Calculations on O vacancy with added N near the amorphous HfO₂/amorphous SiO₂ interface (5.5 Å into the a-HfO₂ from interface 1) with DFT-r2SCAN (remark: one site in one model; the passivant doesn't stay bonded at the defect; the defect moves or rebonds away from this site; includes a wider rearrangement of the stack; an unsure charge correction; the same calculation in HSE06 missed its lab check) yield an ε(+5/+4) − E_VBM, a-HfO₂ of 1.01 eV.